According to r²SCAN+rVV10, AsIr₃La₈Te₄ (R3̄m, No. 166) has a La 5d partial density of states at the Fermi level per eV per La atom of 0.76, a La 4f partial density of states at the Fermi level per eV per La atom of 0.071, an Ir 5d partial density of states at the Fermi level per eV per Ir atom of 0.090, an As 4s partial density of states at the Fermi level per eV per As atom of 0.003, an As 4p partial density of states at the Fermi level per eV per As atom of 0.17 and a Te 5s partial density of states at the Fermi level per eV per Te atom of 0.010.
According to r²SCAN+rVV10, BiIO₃Te (P2₁/c, No. 14) has a hull distance of 0.0 meV atom⁻¹, an atomization energy per atom of 3.62 eV atom⁻¹, a crystallographic density D_x of 6.81 g/cc and an energy of formation including the spin-orbit interaction of -1.024 eV atom⁻¹.
At the DFT (r2SCAN) level, AgAuSi₂Yb (I4̄m2, No. 119) shows a N(E_F) of 0.42 per eV per atom.
At the DFT (r2SCAN) level, Cs3CmF6 (P21/c) shows a number of 5p electrons per cesium atom in filled states of 5.9, a DOS-weighted average of E − E_VBM over occupied Cs 5p states of -7.14 eV, a Cm 6d PDOS per atom integrated over occupied states of 1.0, an ε_6d − E_VBM (Cm, occupied states) of -3.67 eV, a Cm 5f PDOS per atom integrated over occupied states of 7.1 and an ε_5f − E_VBM (Cm, occupied states) of -0.43 eV.